Computed values

Q: What does PBEsol on HSE06 geometries give for a defect pair of Nb incorporated on the Zr sublattice and C incorporated on the O sublattice (NbZr–CO) in m-ZrO<sub>2</sub> (charge 0, spin 1/2, on the O site with 4 Zr at a mean 2.21 Å, about C1 symmetry, nucleus: Zr with 6 O at 2.04 to 2.32 Å and 1 C at 2.27 Å, 2.27 Å from the atom with the most spin) (remark: hardly checked against measurements for such a metal; this charge is never the stable one; the isotropic part is numerically unsure by about 3 MHz; the isotropic part lacks core polarization)?
A: The a<sub>iso</sub>(⁹¹Zr) is -21.2 MHz.